First-principles data

WTaTe₄ in Cmm2, No. 35 was studied in rSCAN, where its computed band gap equals 0.0 eV.